DFT results

| formula | symmetry | functional | remark | ΔH_f [eV per atom] |
|---|---|---|---|---|
| HfV₂C₂N | P3m1, no. 156 | PET-OMat-S (machine-learned potential) | - | -0.85 |
| RbCsGaF₅ | Pmmm, no. 47 | DFT-PBEsol | - | -2.82 |
| Fe₈Al | I4/mmm, no. 139 | DFT (r2SCAN) | - | -0.06 |
| AgMgSbO₄ | I4̄, no. 82 | DFT (r2SCAN) | - | -1.47 |
| Pb₂CdSnSe₄ | R3̄m, no. 166 | PET-OMat-S (machine-learned potential) | - | -0.51 |
| YRhNiB₂C | I4̄m2, no. 119 | DFT (LDA) | - | -0.65 |
| W3Ge4 | I4/mmm | hybrid DFT (HSE06) | - | 0.07 |
| ordered PtS₀.₅SeTe₀.₅ | P3m1, no. 156 | DFT (r2SCAN) | doubtful: it includes the strain energy of another functional's geometry | -0.41 |
| Sc₅Te | P4/mmm, no. 123 | LAK | doubtful: it includes the strain energy of another functional's geometry | -0.32 |
| In2Al2AsN3 | P3m1 | DFT (LDA) | - | -0.64 |
| InGa₂Te₂ | R3m, no. 160 | hybrid DFT (HSE06) | - | -0.22 |
| CaCdOSe | P6₃mc, no. 186 | MACE-MPA-0+D3(BJ) (machine-learned potential) | - | -1.77 |
| YRu₂Ga₃ | P6/mmm, no. 191 | PET-MAD-S 1.6 (machine-learned potential) | - | -0.56 |
| Ru2ZnAl3 | Cmmm | r2SCAN-L | doubtful: it includes the strain energy of another functional's geometry | -0.53 |
| VGaO3 | R-3 | MS-B86bl | doubtful: it includes the strain energy of another functional's geometry | -1.99 |
| Sb2SSe2 | C2/m | DFT (LDA) | - | -0.26 |
| LaYGa2 | Amm2 | hybrid DFT (HSE06) | doubtful: it includes the strain energy of another functional's geometry | -0.73 |
| Sc₂Co₃Pt | R3̄m, no. 166 | LAK | doubtful: it includes the strain energy of another functional's geometry | -0.56 |
| Al2Sn3SiO11 | P1 | HSE06+D3(BJ) | - | -2.09 |
| MgZnCdSSe₂ | Cc, no. 9 | vdW-DF2 | - | -1.07 |
| Ag₂ZnSnS₄ | I4̄2m, no. 121 | DFT-PBEsol | - | -0.39 |
| MgCuZn2 | P63/mmc | hybrid DFT (HSE06) | doubtful: it includes the strain energy of another functional's geometry | -0.07 |
| MgV₂S₄O₂ | Cm, no. 8 | DFT (LDA) | doubtful: it includes the strain energy of another functional's geometry | -1.37 |
| YScO₃ | P6₃/mmc, no. 194 | SCAN+rVV10 | - | -3.96 |
| Ge₆Se₅Te | C2/m, no. 12 | DFT (r2SCAN) | - | -0.10 |
| Cr₃MnAl₂ | P4mm, no. 99 | DFT (r2SCAN) | - | 0.01 |
| ordered Sn₀.₂₅Ge₀.₇₅Te₂ | P4̄, no. 81 | vdW-DF | doubtful: it includes the strain energy of another functional's geometry | 0.04 |
| Sc₄Zr₂In₂ON | I4/mmm, no. 139 | hybrid DFT (HSE06) | - | -1.27 |
| Ca2Zn2SiGe | C2/m | DFT (r2SCAN) | - | -0.57 |
| Heusler MnCo2Ti | Fm-3m | DFT (r2SCAN) | doubtful | -0.40 |
| Ba₃Sc₄O₉ | R3̄m, no. 166 | SCAN | doubtful: it includes the strain energy of another functional's geometry | -3.60 |
| RuRh₂In | Fm3̄m, no. 225 | MS-PBEl | doubtful: it includes the strain energy of another functional's geometry | 0.12 |